Calculated properties

[PBEsol (partly with r2SCAN force constants) + T-matrix and Boltzmann transport] beta-Si₃N₄, boron on the nitrogen site, N site at Wyckoff 2c (C3 axis), q = 0, B relaxed off-site, 1×10²⁰ defects/cm³, orientational average (remark: the same calculation in r2SCAN missed its lab check; this method makes the pure crystal's conductivity far too high): excess thermal resistivity at 300 K = 3.2 m K/kW